1. Mo2WN3 (space group Cmc21): PBEsol volume per atom 9.8 A^3/atom
2. trigonal Co-Pd compound Co5Pd (space group P-3m1): EAM (force field) arithmetic mean of the Voigt and Reuss shear moduli 60.14 GPa, Young's modulus E in the Hill approximation 162.7 GPa, C11 256.8 GPa, C12 157.2 GPa, C13 125.8 GPa, C33 321.0 GPa